Calculated properties

compound & space group & theory & remark & softest optical mode frequency at q = 0 (negative if unstable) [cm^-1] \\
\hline
Li2GeO3 & Imm2 & MACE-MPA-0 (machine-learned potential) & - & 209.7 \\
monoclinic Ag2CuAl9 & C2/m, no. 12 & DFT (PBEsol) & - & 53.41 \\
AgLuS2 & R-3m & PET-OMat-S (machine-learned potential) & - & 23.75 \\
tetragonal Ta4AlGe & I422, no. 97 & PET-OMAD-S (machine-learned potential) & - & 92.03 \\
Cr5Fe3 & Cmmm & DFT-LDA & doubtful & 130.4 \\
tetragonal Co2NiSn & P4/mmm, no. 123 & GAM & - & 141.8 \\
tetragonal BaMnAl6 & P4/mmm, no. 123 & DFT-LDA & - & 103.4 \\
orthorhombic ScBi2Sb & Cmc21, no. 36 & HSE06 hybrid DFT & - & 30.31 \\